First-principles data

Q: What does HSE06 + one-dimensional multiphonon theory give for tungsten replacing silicon (W_Si) in 3C-CSi (net spin 1 μB at charge +1 and 2 μB at charge 0) (remark: other routes probably dominate; such values missed their lab check badly, and real capture can be far faster)?
A: The direct multiphonon capture cross-section at 300 K (electron capture at charge +1) is 3e-19 cm², the direct multiphonon capture cross-section at 150 K (electron capture at charge +1) is 5.9e-19 cm², the direct multiphonon capture cross-section at 450 K (electron capture at charge +1) is 2.1e-19 cm², the direct multiphonon capture coefficient at 300 K (electron capture at charge +1) is 6.2e-12 cm³/s and the activation energy of the capture cross-section near 300 K (electron capture at charge +1) is -0.02 eV.

Q: What does HSE06 + one-dimensional multiphonon theory give for a silicon–tungsten defect pair (Si_Hf–W_Hf) in monoclinic HfO₂ (net spin 1 μB at charge -1 and 2 μB at charge -2, in a metastable form at charge -1) (remark: may be a broken-symmetry spin state; the carrier changes its orbital on the way; from an extrapolated curve; other routes probably dominate; such values missed their lab check badly, and real capture can be far faster)?
A: The direct multiphonon capture cross-section at 300 K (electron capture at charge -1) is 2.2e-19 cm², the direct multiphonon capture cross-section at 150 K (electron capture at charge -1) is 3.1e-20 cm², the direct multiphonon capture cross-section at 450 K (electron capture at charge -1) is 5.3e-19 cm², the direct multiphonon capture coefficient at 300 K (electron capture at charge -1) is 2e-12 cm³/s and the activation energy of the capture cross-section near 300 K (electron capture at charge -1) is 0.06 eV.

Q: What does DD-r2SCAN + one-dimensional multiphonon theory with HSE06 coupling give for C on Ge's site next to P on Ge's site in diamond-cubic Ge [Fd-3m] (net spin 1 μB at charge 0 and 0 μB at charge -1) (remark: the pair isn't bound at some charges; from an extrapolated curve; other routes probably dominate; such values missed their lab check badly, and real capture can be far faster)?
A: The direct multiphonon capture cross-section at 300 K (hole capture at charge -1) is 1.3e-18 cm².

Task: estimate the DD-r2SCAN + one-dimensional multiphonon theory with HSE06 coupling result for iron replacing titanium (Fe_Ti) in anatase O₂Ti [I4₁/amd, #141] (net spin 4 μB at charge 0 and 5 μB at charge -1) (remark: the host also self-traps holes; from an extrapolated curve; other routes probably dominate; such values missed their lab check badly, and real capture can be far faster).
Answer: direct multiphonon capture cross-section at 300 K (hole capture at charge -1) 5.3e-17 cm²